Calculated properties

Cs2PbZn2Te4 (C2/m) was studied in r2SCAN+rVV10, where its principal EFG component Vzz at the Cs site equals -4.25 ×10²¹ V/m², its asymmetry parameter η of the Cs EFG tensor equals 0.33, its Cs quadrupolar coupling constant CQ (absolute value) equals 0.352 MHz, its highest nuclear quadrupole resonance frequency of cesium equals 0.075 MHz, its principal EFG component Vzz at the Pb site equals 23.9 ×10²¹ V/m² and its asymmetry parameter η of the Pb EFG tensor equals 0.01.
Within DFT-r2SCAN, Sr2Pt4Ga3Bi (P-4m2, #115) is found to have a principal EFG component Vzz at the Sr site of 2.20 ×10²¹ V/m², an asymmetry parameter η of the Sr EFG tensor of 0.73, a Sr quadrupolar coupling constant CQ (absolute value) of 16.2 MHz, a highest nuclear quadrupole resonance frequency of strontium of 2.58 MHz, a principal EFG component Vzz at the Bi site of -28.5 ×10²¹ V/m² and an asymmetry parameter η of the Bi EFG tensor of 0.00.
Within DFT-r2SCAN, HfTiSnC (P63mc) is found to have a principal EFG component Vzz at the Hf site of 12.1 ×10²¹ V/m², an asymmetry parameter η of the Hf EFG tensor of 0.00, a Hf quadrupolar coupling constant CQ (absolute value) of 988 MHz, a highest nuclear quadrupole resonance frequency of hafnium of 212 MHz, a principal EFG component Vzz at the Ti site of 1.63 ×10²¹ V/m² and an asymmetry parameter η of the Ti EFG tensor of 0.00.
Within DFT-r2SCAN, BaLaAu3 (Cmcm, #63) is found to have a principal EFG component Vzz at the Ba site of -2.18 ×10²¹ V/m², an asymmetry parameter η of the Ba EFG tensor of 0.67, a Ba quadrupolar coupling constant CQ (absolute value) of 12.4 MHz, a highest nuclear quadrupole resonance frequency of barium of 6.67 MHz, a principal EFG component Vzz at the La site of 2.58 ×10²¹ V/m² and an asymmetry parameter η of the La EFG tensor of 0.63.
Within r2SCAN+rVV10, K2LiTl3I6 (C2/m, #12) is found to have a principal EFG component Vzz at the K site of 0.37 ×10²¹ V/m², an asymmetry parameter η of the K EFG tensor of 0.57, a K quadrupolar coupling constant CQ (absolute value) of 0.536 MHz, a highest nuclear quadrupole resonance frequency of potassium of 0.282 MHz, a principal EFG component Vzz at the Li site of 0.041 ×10²¹ V/m² and an asymmetry parameter η of the Li EFG tensor of 0.14.
Within r2SCAN+U, Co2MnTi3(PO4)6 (P1, #1) is found to have a principal EFG component Vzz at the Mn site of 2.97 ×10²¹ V/m², an asymmetry parameter η of the Mn EFG tensor of 0.08, a Mn quadrupolar coupling constant CQ (absolute value) of 23.7 MHz and a highest nuclear quadrupole resonance frequency of manganese of 7.09 MHz.
SrNi(PO4)2 (C2/m, #12) was studied in r2SCAN+U, where its principal EFG component Vzz at the Sr site equals -8.84 ×10²¹ V/m², its asymmetry parameter η of the Sr EFG tensor equals 0.12, its Sr quadrupolar coupling constant CQ (absolute value) equals 65.2 MHz, its highest nuclear quadrupole resonance frequency of strontium equals 10.9 MHz, its principal EFG component Vzz at the Ni site equals 1.00 ×10²¹ V/m² and its asymmetry parameter η of the Ni EFG tensor equals 0.81.
Y3CuGa2Al3 (P-62m, #189) was studied in DFT-r2SCAN, where its principal EFG component Vzz at the Ga site equals -8.15 ×10²¹ V/m², its asymmetry parameter η of the Ga EFG tensor equals 0.00, its Ga quadrupolar coupling constant CQ (absolute value) equals 33.7 MHz, its highest nuclear quadrupole resonance frequency of gallium equals 16.9 MHz, its principal EFG component Vzz at the Al site equals 0.80 ×10²¹ V/m² and its asymmetry parameter η of the Al EFG tensor equals 0.64.
Within DFT-r2SCAN, Li2RuO3 (C2/m, #12) is found to have a principal EFG component Vzz at the Ru site of -10.5 ×10²¹ V/m², an asymmetry parameter η of the Ru EFG tensor of 0.63, a Ru quadrupolar coupling constant CQ (absolute value) of 116 MHz and a highest nuclear quadrupole resonance frequency of ruthenium of 32.8 MHz.
SrMg2V2O8 (I41cd, #110) was studied in DFT-r2SCAN, where its principal EFG component Vzz at the Sr site equals 2.12 ×10²¹ V/m², its asymmetry parameter η of the Sr EFG tensor equals 0.70, its Sr quadrupolar coupling constant CQ (absolute value) equals 15.6 MHz, its highest nuclear quadrupole resonance frequency of strontium equals 2.50 MHz, its principal EFG component Vzz at the Mg site equals 0.60 ×10²¹ V/m² and its asymmetry parameter η of the Mg EFG tensor equals 0.93.
CaIrZnGa (Amm2) was studied in DFT-r2SCAN, where its principal EFG component Vzz at the Zn site equals 4.46 ×10²¹ V/m², its asymmetry parameter η of the Zn EFG tensor equals 0.27, its Zn quadrupolar coupling constant CQ (absolute value) equals 13.1 MHz, its highest nuclear quadrupole resonance frequency of zinc equals 3.89 MHz, its principal EFG component Vzz at the Ga site equals 6.77 ×10²¹ V/m² and its asymmetry parameter η of the Ga EFG tensor equals 0.57.
Ca2RhPd (P4/mmm, #123) was studied in DFT-r2SCAN, where its principal EFG component Vzz at the Pd site equals -2.94 ×10²¹ V/m², its asymmetry parameter η of the Pd EFG tensor equals 0.00, its Pd quadrupolar coupling constant CQ (absolute value) equals 46.9 MHz and its highest nuclear quadrupole resonance frequency of palladium equals 14.1 MHz.
CHCl3 (Pnma) was studied in r2SCAN+rVV10, where its principal EFG component Vzz at the C site equals -4.08 ×10²¹ V/m², its asymmetry parameter η of the C EFG tensor equals 0.02, its principal EFG component Vzz at the H site equals 2.64 ×10²¹ V/m², its asymmetry parameter η of the H EFG tensor equals 0.00, its H quadrupolar coupling constant CQ (absolute value) equals 0.182 MHz and its highest nuclear quadrupole resonance frequency of hydrogen equals 0.137 MHz.
Within DFT-r2SCAN, Y2AsSe (R-3m) is found to have a principal EFG component Vzz at the Se site of -1.05 ×10²¹ V/m² and an asymmetry parameter η of the Se EFG tensor of 0.00.
C18H10Ca2CuO14 (P-1, #2) was studied in r2SCAN+rVV10, where its principal EFG component Vzz at the Ca site equals 1.43 ×10²¹ V/m², its asymmetry parameter η of the Ca EFG tensor equals 0.21, its Ca quadrupolar coupling constant CQ (absolute value) equals 1.41 MHz, its highest nuclear quadrupole resonance frequency of calcium equals 0.302 MHz, its principal EFG component Vzz at the Cu site equals -7.98 ×10²¹ V/m² and its asymmetry parameter η of the Cu EFG tensor equals 0.14.
Within r2SCAN+rVV10, SnAsN (P21/c) is found to have a principal EFG component Vzz at the Sn site of -0.50 ×10²¹ V/m², an asymmetry parameter η of the Sn EFG tensor of 0.70, a principal EFG component Vzz at the As site of -9.84 ×10²¹ V/m², an asymmetry parameter η of the As EFG tensor of 0.03, an As quadrupolar coupling constant CQ (absolute value) of 74.0 MHz and a highest nuclear quadrupole resonance frequency of arsenic of 37.0 MHz.
Within r2SCAN+rVV10, Tl6TeI2Cl2 (C2/m, #12) is found to have a principal EFG component Vzz at the Te site of 12.7 ×10²¹ V/m², an asymmetry parameter η of the Te EFG tensor of 0.24, a principal EFG component Vzz at the I site of -5.89 ×10²¹ V/m², an asymmetry parameter η of the I EFG tensor of 0.60, an I quadrupolar coupling constant CQ (absolute value) of 98.0 MHz and a highest nuclear quadrupole resonance frequency of iodine of 27.7 MHz.
Within DFT-r2SCAN, Y2Rh5GeB2 (P4/mbm, #127) is found to have a principal EFG component Vzz at the B site of -0.44 ×10²¹ V/m², an asymmetry parameter η of the B EFG tensor of 0.23, a B quadrupolar coupling constant CQ (absolute value) of 0.429 MHz and a highest nuclear quadrupole resonance frequency of boron of 0.217 MHz.
Ti2VAl3 (Cmmm, #65) was studied in DFT-r2SCAN, where its principal EFG component Vzz at the Ti site equals 2.62 ×10²¹ V/m², its asymmetry parameter η of the Ti EFG tensor equals 0.13, its Ti quadrupolar coupling constant CQ (absolute value) equals 15.6 MHz, its highest nuclear quadrupole resonance frequency of titanium equals 3.35 MHz, its principal EFG component Vzz at the V site equals -1.41 ×10²¹ V/m² and its asymmetry parameter η of the V EFG tensor equals 0.81.
Within DFT-r2SCAN, La7Ga3N2 (Cmmm) is found to have a principal EFG component Vzz at the N site of -1.36 ×10²¹ V/m², an asymmetry parameter η of the N EFG tensor of 0.42, a N quadrupolar coupling constant CQ (absolute value) of 0.675 MHz and a highest nuclear quadrupole resonance frequency of nitrogen of 0.577 MHz.
Within DFT-r2SCAN, IrInGe (Pnma, #62) is found to have a principal EFG component Vzz at the In site of 3.81 ×10²¹ V/m², an asymmetry parameter η of the In EFG tensor of 0.12, an In quadrupolar coupling constant CQ (absolute value) of 71.2 MHz, a highest nuclear quadrupole resonance frequency of indium of 11.9 MHz, a principal EFG component Vzz at the Ge site of -4.05 ×10²¹ V/m² and an asymmetry parameter η of the Ge EFG tensor of 0.65.
Within DFT-r2SCAN, Pd3CuZn (Cmcm, #63) is found to have a principal EFG component Vzz at the Cu site of -0.75 ×10²¹ V/m², an asymmetry parameter η of the Cu EFG tensor of 0.14, a Cu quadrupolar coupling constant CQ (absolute value) of 4.01 MHz, a highest nuclear quadrupole resonance frequency of copper of 2.01 MHz, a principal EFG component Vzz at the Zn site of -0.29 ×10²¹ V/m² and an asymmetry parameter η of the Zn EFG tensor of 0.60.
Ti3Zn (Pm-3m, #221) was studied in DFT-r2SCAN, where its principal EFG component Vzz at the Ti site equals -0.77 ×10²¹ V/m², its asymmetry parameter η of the Ti EFG tensor equals 0.00, its Ti quadrupolar coupling constant CQ (absolute value) equals 4.59 MHz, its highest nuclear quadrupole resonance frequency of titanium equals 0.984 MHz, its principal EFG component Vzz at the Zn site equals -0.24 ×10²¹ V/m² and its asymmetry parameter η of the Zn EFG tensor equals 0.00.
Within DFT-r2SCAN, CaSc3Zn4 (P4/mmm, #123) is found to have a principal EFG component Vzz at the Ca site of -0.32 ×10²¹ V/m², an asymmetry parameter η of the Ca EFG tensor of 0.00, a Ca quadrupolar coupling constant CQ (absolute value) of 0.319 MHz, a highest nuclear quadrupole resonance frequency of calcium of 0.068 MHz, a principal EFG component Vzz at the Zn site of 1.09 ×10²¹ V/m² and an asymmetry parameter η of the Zn EFG tensor of 0.75.
Within DFT-r2SCAN, La2Mg16Al (R3m, #160) is found to have a principal EFG component Vzz at the Al site of -1.47 ×10²¹ V/m², an asymmetry parameter η of the Al EFG tensor of 0.00, an Al quadrupolar coupling constant CQ (absolute value) of 5.20 MHz and a highest nuclear quadrupole resonance frequency of aluminum of 1.56 MHz.
CrVO2Cl2 (Pmm2) was studied in r2SCAN+U+rVV10, where its principal EFG component Vzz at the Cr site equals -4.12 ×10²¹ V/m², its asymmetry parameter η of the Cr EFG tensor equals 0.13, its Cr quadrupolar coupling constant CQ (absolute value) equals 14.9 MHz, its highest nuclear quadrupole resonance frequency of chromium equals 7.49 MHz, its principal EFG component Vzz at the V site equals -6.55 ×10²¹ V/m² and its asymmetry parameter η of the V EFG tensor equals 0.26.
Within r2SCAN+rVV10, BP4S3Br3 (P21/m) is found to have a principal EFG component Vzz at the B site of 0.164 ×10²¹ V/m², an asymmetry parameter η of the B EFG tensor of 0.59, a B quadrupolar coupling constant CQ (absolute value) of 0.161 MHz and a highest nuclear quadrupole resonance frequency of boron of 0.085 MHz.
Rb2MgPu2Se6 (C2/m, #12) was studied in r2SCAN+rVV10, where its principal EFG component Vzz at the Rb site equals -5.02 ×10²¹ V/m², its asymmetry parameter η of the Rb EFG tensor equals 0.03, its Rb quadrupolar coupling constant CQ (absolute value) equals 16.2 MHz, its highest nuclear quadrupole resonance frequency of rubidium equals 8.10 MHz, its principal EFG component Vzz at the Mg site equals -0.143 ×10²¹ V/m² and its asymmetry parameter η of the Mg EFG tensor equals 0.31.
Zr4Cr2Ge5 (Ibam, #72) was studied in DFT-r2SCAN, where its principal EFG component Vzz at the Cr site equals 2.13 ×10²¹ V/m², its asymmetry parameter η of the Cr EFG tensor equals 0.29, its Cr quadrupolar coupling constant CQ (absolute value) equals 7.73 MHz and its highest nuclear quadrupole resonance frequency of chromium equals 3.92 MHz.
Nb2FeCo9 (P4/mmm) was studied in DFT-r2SCAN, where its principal EFG component Vzz at the Nb site equals -0.43 ×10²¹ V/m², its asymmetry parameter η of the Nb EFG tensor equals 0.00, its Nb quadrupolar coupling constant CQ (absolute value) equals 3.33 MHz, its highest nuclear quadrupole resonance frequency of niobium equals 0.555 MHz and its principal EFG component Vzz at the Fe site equals -0.03 ×10²¹ V/m².
Within DFT-r2SCAN, Pt2ZnAl (P4/mmm, #123) is found to have a principal EFG component Vzz at the Zn site of -2.14 ×10²¹ V/m², an asymmetry parameter η of the Zn EFG tensor of 0.00, a Zn quadrupolar coupling constant CQ (absolute value) of 6.32 MHz, a highest nuclear quadrupole resonance frequency of zinc of 1.90 MHz, a principal EFG component Vzz at the Al site of -0.80 ×10²¹ V/m² and an asymmetry parameter η of the Al EFG tensor of 0.00.
Mg2Pd3Zn6 (P-1, #2) was studied in DFT-r2SCAN, where its principal EFG component Vzz at the Mg site equals -0.72 ×10²¹ V/m², its asymmetry parameter η of the Mg EFG tensor equals 0.97, its Mg quadrupolar coupling constant CQ (absolute value) equals 3.46 MHz and its highest nuclear quadrupole resonance frequency of magnesium equals 0.920 MHz.